{"compound": "lanthanum-doped Hf0.5Zr0.5O2 in the polar Pca2_1 phase, La on 6.25% of cation sites with compensating V_O on 1.56% of O sites", "system": "+3% biaxial strain relative to the polar phase's (001) plane, lowest-energy orientation for this phase, one Hf15Zr15La2O63 SQS cell", "method": "r²SCAN+rVV10", "effective number of nearest neighbors of O": 3.2, "mean O bond length [Å]": 2.148}
{"compound": "Ga/F co-doped o-Hf0.5Zr0.5O2 (nonpolar Pbcn, Ga on 6.25% of cation sites, F on 3.12% of anion sites)", "system": "zero external stress, random alloy modelled by one Hf15Zr15Ga2O62F2 SQS", "method": "r²SCAN+rVV10", "effective number of nearest neighbors of O": 2.9, "mean O bond length [Å]": 2.075, "effective number of nearest neighbors of F": 2.9, "mean F bond length [Å]": 2.219}
{"compound": "(Zn, O)-codoped rock-salt AlN with 8.33% of the cations replaced by Zn and 8.33% of the anions by O", "system": "zero external stress, random alloy modelled by one Al44Zn4N44O4 SQS", "method": "r²SCAN+rVV10", "effective number of nearest neighbors of O": 5.4, "mean O bond length [Å]": 2.046}
{"compound": "antipolar orthorhombic (Pbca) Hf0.5Zr0.5O2 doped with 6.25 cat.% Ti", "system": "+1% biaxial strain relative to the polar phase's (001) plane, lowest-energy orientation for this phase, one Hf15Zr15Ti2O64 SQS cell", "method": "r²SCAN+rVV10", "effective number of nearest neighbors of O": 3.4, "mean O bond length [Å]": 2.136}
{"compound": "gadolinium-doped Hf0.5Zr0.5O2 in the polar Pca2_1 phase, Gd on 6.25% of cation sites with compensating V_O on 1.56% of O sites", "system": "(001) epitaxial film, 0% biaxial strain, alloy modeled by one Hf15Zr15Gd2O63 SQS", "method": "r²SCAN+rVV10", "effective number of nearest neighbors of O": 3.4, "mean O bond length [Å]": 2.141}
{"compound": "tin-doped tetragonal-phase Hf0.5Zr0.5O2 (P42/nmc), doping level 37.5% of cation sites", "system": "zero external stress, random alloy modelled by one Sn12Hf10Zr10O64 SQS", "method": "r²SCAN+rVV10", "effective number of nearest neighbors of O": 3.0, "mean O bond length [Å]": 2.099}
{"compound": "cerium-doped tetragonal-phase Hf0.5Zr0.5O2 (P42/nmc), doping level 6.25% of cation sites", "system": "0% biaxial strain relative to the polar phase's (111) plane, lowest-energy orientation for this phase, one Hf15Zr15Ce2O64 SQS cell", "method": "r²SCAN+rVV10", "effective number of nearest neighbors of O": 3.3, "mean O bond length [Å]": 2.157}
{"compound": "antipolar orthorhombic (Pbca) Hf0.5Zr0.5O2 with Lu on 6.25% of the cation sites and compensating vacancies on 1.56% of the O sites", "system": "stress-free, one quasi-random Hf15Zr15Lu2O63 cell", "method": "r²SCAN+rVV10", "effective number of nearest neighbors of O": 3.4, "mean O bond length [Å]": 2.141}
{"compound": "Ge-doped m-Hf0.5Zr0.5O2 (P21/c), 6.25 cat% Ge", "system": "-2% biaxial strain relative to the polar phase's (111) plane, lowest-energy orientation for this phase, one Hf15Zr15Ge2O64 SQS cell", "method": "r²SCAN+rVV10", "remark": "the monoclinic phase is strongly distorted", "effective number of nearest neighbors of O": 3.1, "mean O bond length [Å]": 2.097}
{"compound": "monoclinic Hf0.5Zr0.5O2, space group P21/c, doped with barium (6.25% of cation sites) and containing 3.12% compensating oxygen vacancies", "system": "-2% biaxial strain relative to the polar phase's (111) plane, lowest-energy orientation for this phase, one Hf15Zr15Ba2O62 SQS cell", "method": "r²SCAN+rVV10", "effective number of nearest neighbors of O": 3.2, "mean O bond length [Å]": 2.121}
{"compound": "monoclinic Hf0.5Zr0.5O2, space group P21/c, doped with scandium (12.5% of cation sites) and containing 3.12% compensating oxygen vacancies", "system": "zero external stress, random alloy modelled by one Hf14Zr14Sc4O62 SQS", "method": "r²SCAN+rVV10", "effective number of nearest neighbors of O": 3.4, "mean O bond length [Å]": 2.127}
{"compound": "Si-substituted Pca2₁ Hf0.5Zr0.5O2, 6.25% of cation sites", "system": "+1% biaxial strain relative to the polar phase's (001) plane, lowest-energy orientation for this phase, one Hf15Zr15Si2O64 SQS cell", "method": "r²SCAN+rVV10", "effective number of nearest neighbors of O": 3.0, "mean O bond length [Å]": 2.079}
{"compound": "Al,Y-codoped polar orthorhombic (Pca2_1) ZrO2 with Al on 3.12% and Y on 3.12% of the cation sites and compensating vacancies on 1.56% of the O sites", "system": "zero external stress, random alloy modelled by one Zr30AlYO63 SQS", "method": "r²SCAN+rVV10", "effective number of nearest neighbors of O": 3.3, "mean O bond length [Å]": 2.132}
{"compound": "Te-doped m-Hf0.5Zr0.5O2 (P21/c), 6.25 cat% Te", "system": "zero external stress, random alloy modelled by one Hf15Zr15Te2O64 SQS", "method": "r²SCAN+rVV10", "effective number of nearest neighbors of O": 3.4, "mean O bond length [Å]": 2.134}
{"compound": "HfO2:La,Ti (P21/c monoclinic), La on 12.5% and Ti on 6.25% of cation sites, compensating vacancies on 3.12% of O sites", "system": "zero external stress, random alloy modelled by one Hf26La4Ti2O62 SQS", "method": "r²SCAN+rVV10", "effective number of nearest neighbors of O": 3.2, "mean O bond length [Å]": 2.122}
{"compound": "Sr:Hf0.5Zr0.5O2 in the antipolar Pbca phase, 6.25 cation% Sr, with compensating V_O on 3.12% of O sites", "system": "zero external stress, random alloy modelled by one Hf15Zr15Sr2O62 SQS", "method": "r²SCAN+rVV10", "effective number of nearest neighbors of O": 3.3, "mean O bond length [Å]": 2.134}
{"compound": "antipolar Pbca ZrO2 co-doped with 6.25% La and 6.25% Ga on the cation sublattice and charge-compensated by 3.12% vacancies on the O sublattice", "system": "zero external stress, random alloy modelled by one Zr28La2Ga2O62 SQS", "method": "r²SCAN+rVV10", "effective number of nearest neighbors of O": 3.3, "mean O bond length [Å]": 2.137}
{"compound": "beryllium-doped Hf0.5Zr0.5O2 in the polar Pca2_1 phase, Be on 3.12% of cation sites with compensating V_O on 1.56% of O sites", "system": "(001) epitaxial film, 0% biaxial strain, alloy modeled by one Zr16Hf15BeO63 SQS", "method": "r²SCAN+rVV10", "effective number of nearest neighbors of O": 3.2, "mean O bond length [Å]": 2.105}
{"compound": "Sm:Hf0.5Zr0.5O2 in the antipolar Pbca phase, 18.8 cation% Sm, with compensating V_O on 4.69% of O sites", "system": "zero external stress, random alloy modelled by one Hf13Zr13Sm6O61 SQS", "method": "r²SCAN+rVV10", "remark": "the antipolar phase is strongly distorted", "effective number of nearest neighbors of O": 3.4, "mean O bond length [Å]": 2.160}
{"compound": "scandium-doped Hf0.5Zr0.5O2 in the polar Pca2_1 phase, Sc on 6.25% of cation sites with compensating V_O on 1.56% of O sites", "system": "(001) epitaxial film, -3% biaxial strain, alloy modeled by one Hf15Zr15Sc2O63 SQS", "method": "r²SCAN+rVV10", "effective number of nearest neighbors of O": 3.4, "mean O bond length [Å]": 2.109}
{"compound": "monoclinic (P21/c) HfO2 with Al on 3.12% of the cation sites, Sc on 3.12% of the cation sites and compensating vacancies on 1.56% of the O sites", "system": "stress-free, one quasi-random Hf30AlScO63 cell", "method": "r²SCAN+rVV10", "effective number of nearest neighbors of O": 3.4, "mean O bond length [Å]": 2.116}
{"compound": "wz-Al0.75Sc0.25N with O impurities on 6.25% of anion lattice sites, compensated by vacancies on 2.08% of cation lattice sites", "system": "zero external stress, random alloy modelled by one Al35Sc12N45O3 SQS", "method": "r²SCAN+rVV10", "effective number of nearest neighbors of O": 2.8, "mean O bond length [Å]": 1.873}
{"compound": "monoclinic (P21/c) HfO2 with Si on 3.12% of the cation sites and Sn on 3.12% of the cation sites", "system": "stress-free, one quasi-random Hf30SiSnO64 cell", "method": "r²SCAN+rVV10", "effective number of nearest neighbors of O": 3.3, "mean O bond length [Å]": 2.102}
{"compound": "antipolar Pbca HfO2 co-doped with 6.25% Al and 3.12% Ti on the cation sublattice and charge-compensated by 1.56% vacancies on the O sublattice", "system": "zero external stress, random alloy modelled by one Hf29Al2TiO63 SQS", "method": "r²SCAN+rVV10", "effective number of nearest neighbors of O": 3.4, "mean O bond length [Å]": 2.108}